Simulation summary

| Compound | Space group | Case | Theory | Remark | Result |
|---|---|---|---|---|---|
| CoNi4 | I4/m | (110) surface, 3.9 Å thick film | DFT-r2SCAN | - | average nearest-neighbor distance ⟨d_NN⟩ 2.351 Å; vertical distance between the film's topmost and bottommost nuclei 2.920 Å; smallest interatomic separation 2.340 Å |
| YPdBC | P4/nmm | (100) surface, 5.6 Å thick film | DFT-r2SCAN | - | average nearest-neighbor distance ⟨d_NN⟩ 1.879 Å; vertical distance between the film's topmost and bottommost nuclei 3.854 Å; smallest interatomic separation 1.431 Å |
| Au2Ag12In5 | - | (100) film, about 13 Å thick (on the ordered crystal's own axes), with Sn for the outermost In | DFT-PBEsol | - | average nearest-neighbor distance ⟨d_NN⟩ 2.800 Å; thickness t measured between outermost atomic centres 12.60 Å; nearest-neighbor distance between a substituted site and the rest of the film 2.807 Å |
| rock-salt PbTe | Fm-3m | (110) surface, 6.8 Å film | DFT-r2SCAN | - | average nearest-neighbor distance ⟨d_NN⟩ 3.189 Å; vertical distance between the film's topmost and bottommost nuclei 4.527 Å; smallest interatomic separation 3.144 Å |
| W5Ag3 | Immm | (100) surface, 8.3 Å film | DFT-r2SCAN | - | average nearest-neighbor distance ⟨d_NN⟩ 2.604 Å; vertical distance between the film's topmost and bottommost nuclei 7.137 Å; smallest interatomic separation 2.480 Å |
| Ga3As2Sb | P31m | (10-10) surface, 6.2 Å film | DFT-r2SCAN | - | average nearest-neighbor distance ⟨d_NN⟩ 2.475 Å; vertical distance between the film's topmost and bottommost nuclei 4.776 Å; smallest interatomic separation 2.415 Å |
| ScCoGe | P-62m | (10-10) surface, 11.0 Å thick film | DFT-PBEsol | - | average nearest-neighbor distance ⟨d_NN⟩ 2.500 Å; vertical distance between the film's topmost and bottommost nuclei 9.865 Å; smallest interatomic separation 2.345 Å |
| ZrTa2WC4 | R3m | (11-20) surface, 4.7 Å thick film | DFT-r2SCAN | - | average nearest-neighbor distance ⟨d_NN⟩ 2.137 Å; vertical distance between the film's topmost and bottommost nuclei 3.217 Å; smallest interatomic separation 2.067 Å |
| Sc3CoIn3Ge2 | P-62m | (10-10) surface, 12.1 Å thick film | DFT-r2SCAN | - | average nearest-neighbor distance ⟨d_NN⟩ 2.703 Å; vertical distance between the film's topmost and bottommost nuclei 10.48 Å; smallest interatomic separation 2.615 Å |
| Pb4SnS4Se | Imm2 | (010) surface, 5.9 Å thick film | DFT-HSE06 | - | average nearest-neighbor distance ⟨d_NN⟩ 2.659 Å; vertical distance between the film's topmost and bottommost nuclei 3.394 Å; smallest interatomic separation 2.551 Å |
| SmNi2Si2 | I4/mmm | (100) surface, 4.0 Å thick film | DFT-PBEsol | - | average nearest-neighbor distance ⟨d_NN⟩ 2.354 Å; vertical distance between the film's topmost and bottommost nuclei 2.259 Å; smallest interatomic separation 2.250 Å |
| Cr2Fe5 | I4/mmm | (101) surface, 8.4 Å thick film | DFT-r2SCAN | doubtful | average nearest-neighbor distance ⟨d_NN⟩ 2.427 Å; vertical distance between the film's topmost and bottommost nuclei 7.976 Å; smallest interatomic separation 2.298 Å |
| CoCu2Al | C2/m | (010) surface, 6.7 Å thick film | DFT-r2SCAN | - | average nearest-neighbor distance ⟨d_NN⟩ 2.431 Å; vertical distance between the film's topmost and bottommost nuclei 5.544 Å; smallest interatomic separation 2.390 Å |
| Ta6W5Ru | Immm | (001) surface, 13.6 Å film | DFT-r2SCAN | - | average nearest-neighbor distance ⟨d_NN⟩ 2.744 Å; vertical distance between the film's topmost and bottommost nuclei 11.28 Å; smallest interatomic separation 2.706 Å |
| ScZrRu2 | Fm-3m | (110) surface, 9.0 Å thick film | DFT-r2SCAN | - | average nearest-neighbor distance ⟨d_NN⟩ 2.703 Å; vertical distance between the film's topmost and bottommost nuclei 6.989 Å; smallest interatomic separation 2.671 Å |
| CsLiCdO2 | P-1 | (010) surface, 5.6 Å film | DFT-HSE06 | - | average nearest-neighbor distance ⟨d_NN⟩ 2.169 Å; vertical distance between the film's topmost and bottommost nuclei 3.821 Å; smallest interatomic separation 1.911 Å |